Calculated properties

Within r²SCAN+rVV10, the etch step *Ga + *NH2 + HF(g) + NH3(g) → *Ga-F + NH3(g) + NH3(g) (HF turning NH2 into NH3, with NH3 as the proton's relay) on GaN(101̄0) with each topmost Ga capped by one NH₂ and each topmost N by one H (0.99 nm² surface cell) (remark: not checked against measurements) is found to have a pre-reaction coadsorption energy of the two molecules (negative values indicate binding) of -1.24 eV, an E(separated products) − E(separated reactants) of -0.93 eV, a reaction energy ΔE_r (free reactants to adsorbed products, desorption excluded) of -1.24 eV and an E_des (both gaseous products together) of 0.31 eV.

The etch step (*O)2SiF(OH) + HF(g) + NH3(g) → (*O)SiF2(OH) + *OH + NH3(g) (HF breaking the Si-O back bond, with NH3 as the proton's relay) on α-quartz SiO₂(0001) with 9.7 geminal OH groups per nm² (1.44 nm² surface cell) was studied in r²SCAN+rVV10 (remark: not checked against measurements; a proton is already shared or passed in the adsorbed state), where its ΔE_co-ads of the two molecules prior to reaction (negative means binding) equals -1.46 eV.

The etch step (*Ge)(*GeH)GeF2 + HF(g) + H2O(g) → (*GeH)GeF3 + *GeH + H2O(g) (HF breaking the Ge-Ge back bond, with H2O as the proton's relay; once the site has reacted with 1 HF) on Ge(110):H (1 H per top Ge) (1.36 nm² surface cell) was studied in r²SCAN+rVV10 (remark: not checked against measurements), where its pre-reaction coadsorption energy of the two molecules (negative values indicate binding) equals -1.05 eV and its ΔE_rxn (separated reactants → separated products, best site found) equals -0.56 eV.

Within rev-vdW-DF2//r²SCAN+rVV10, the etch step (*N)2(*NH)SiF + HCl(g) + NH3(g) → (*N)2SiClF···*NH2 + NH3(g) (HCl adding across the Si-N back bond (to *NH), with NH3 as the proton's relay) on β-Si₃N₄(0001) with surface group densities of 6.0 nm⁻² for NH₂ and 6.0 nm⁻² for NH (1.50 nm² surface cell) (remark: not checked against measurements; a proton is already shared or passed in the adsorbed state) is found to have a pre-reaction coadsorption energy of the two molecules (negative values indicate binding) of -1.60 eV.

Within HSE06-D3(BJ)//r²SCAN+rVV10, the etch step *ZnF2 + *O + HF(g) + HF(g) → *ZnF2-F + *O-H + HF(g), where F is shared with Zn and Zn (HF splitting its H-F bond over ZnF2 and O, with a second HF as the proton's relay) on fluorinated wurtzite ZnO(0001), with 5.6 bridging F per nm² (1.08 nm² cell) (remark: not checked against measurements; the polar slab has an unscreened field) is found to have a pre-reaction coadsorption energy of the two molecules (negative values indicate binding) of -1.78 eV and a ΔE_rxn (separated reactants → separated products, best site found) of -0.82 eV.

The etch step (*Si)2(*SiBr)SiBr + H2O(g) + H2O(g) → (*Si)2(*SiBr)Si(OH) + HBr(g) + H2O(g) (H2O replacing Br, with a second H2O as the proton's relay) on Br-terminated Si(100)-(2×1) (one Br per dimer atom) (1.18 nm² surface cell) was studied in RPBE//r²SCAN+rVV10 (remark: not checked against measurements), where its pre-reaction coadsorption energy of the two molecules (negative values indicate binding) equals -0.14 eV, its E(separated products) − E(separated reactants) equals 0.00 eV, its reaction energy ΔE_r (free reactants to adsorbed products, desorption excluded) equals -0.05 eV and its E_des (both gaseous products together) equals 0.05 eV.

Within HSE06-D3(BJ)//r²SCAN+rVV10 with a ωB97M-V cluster correction, the etch step (*Ge)(*Si)Ge(OH)2 + H2O(g) + H2O(g) → (*Ge)Ge(OH)3 + *SiH + H2O(g) (H2O breaking the Ge-Si back bond, with a second H2O as the proton's relay; once the site has reacted with 1 H2O) on Si0.5Ge0.5(100)-(2×1), with one H on each dimer atom (at the Ge that starts bonded to O at 1.79, O at 1.80, Si at 2.40 and Ge at 2.44 Å, whose 2.40 Å bond breaks, 1.22 nm² cell) (remark: not checked against measurements; one random arrangement of the alloy) is found to have a pre-reaction coadsorption energy of the two molecules (negative values indicate binding) of -0.94 eV, an E(separated products) − E(separated reactants) of -0.03 eV, a reaction energy ΔE_r (free reactants to adsorbed products, desorption excluded) of -0.25 eV and an energy required to desorb the volatile reaction product of 0.22 eV.

The etch step *Zn + *SH + HF(g) + HF(g) → *Zn-F + HF(g) + H2S(g) (HF turning SH into H2S, with a second HF as the proton's relay) on zinc-blende ZnS(110) with H₂S at 1:1 to the top-layer Zn, one third of it dissociated into SH and H (1.22 nm² surface cell) was studied in rev-vdW-DF2//r²SCAN+rVV10 (remark: not checked against measurements; the reference surface relaxed to a lower form), where its ΔE_co-ads of the two molecules prior to reaction (negative means binding) equals -0.91 eV and its overall reaction energy at the most favorable site found, separated reactants to separated products equals 0.13 eV.